According to HSE06, orthorhombic BaCu3O4 (Cmmm) has a calculated electronic band gap of 2.74 eV.